{"compound": "LaTa₂Ir₂", "space_group": "I4/mmm, no. 139", "system": "point defect V_La[0], 25-atom supercell, referenced to the pure elements", "method": "DFT-r2SCAN", "defect formation enthalpy ΔH_f [eV]": 4.20}